First-principles data

| Compound | Symmetry | System | Theory | Combined contribution of all hafnium atoms to the net spin magnetisation [electrons] | Combined contribution of all niobium atoms to the net spin magnetisation [electrons] | Combined contribution of all oxygen atoms to the net spin magnetisation [electrons] | Combined contribution of all silicon atoms to the net spin magnetisation [electrons] |
|---|---|---|---|---|---|---|---|
| monoclinic hafnium(IV) oxide | P21/c | defect pair of a substitutional Si impurity at the Hf site and a substitutional Nb impurity at the Hf site, q = -1, S = 1, approximate C1 symmetry | HSE | 0.10 | 1.47 | 0.41 | 0.02 |